formula & space group & functional & result \\
\hline
C8H20N2O2S & C2/c & r2SCAN+rVV10 & b-axis hole mass m_h,b 28 m_0; m_h* along a 42 m_0 \\
LiPdH2F8 & P-1, triclinic & r2SCAN+rVV10 & Curie temperature T_C 17 K; mean-field estimate of the ordering temperature 42 K; asymptotic Curie temperature 42 K; width of the magnon spectrum 45 meV; spin-wave exchange stiffness D 26 meV Å²; exchange stiffness 0.08 pJ/m \\
La2Co2Al & Cmmm, orthorhombic & DFT (r2SCAN) & mean La Bader volume 23.4 Å3; mean Co Bader volume 19.2 Å3; mean Al Bader volume 27.2 Å3 \\
Rb4InI5 & I4, tetragonal & r2SCAN+rVV10 & conduction-band density-of-states effective mass 4.7 m_0; effective density of states at the conduction band edge at room temperature 2.6e+20 cm^-3; gap to the next-higher conduction band 0.47 eV; effective mass of holes 1.1 m_0; hole DOS effective mass 4.0 m_0; N_v at room temperature 2e+20 cm^-3 \\